Simulation summary

compound, theory, remark, result
lanthanum oxyiodide/antimony triiodide van der Waals heterostructure, r2SCAN+rVV10, -, binding energy E_b 9.27 meV/Å²; vdW gap width 3.81 Å; interfacial dipole step ΔV -0.0213 eV
gallium nitride with an Y0.8Sm0.2O1.5 overlayer, r2SCAN with hybrid band edges, a learned potential made the glass; this method failed a lab check: barrier for electrons; 4f levels left out, conduction band discontinuity (Y0.8Sm0.2O1.5 relative to GaN) 1.33 eV
molybdenum ditelluride/germanium monohydride van der Waals heterostructure, r2SCAN+rVV10 with HSE06 band edges, -, CBM of MoTe2 relative to GeH -0.554 eV
"F-43m aluminum antimonide (111)A covered by Fm-3m gold (111), coincidence cell 2", r2SCAN+rVV10, this method failed a lab check: work of separation, ideal work of separation 1.37 J/m²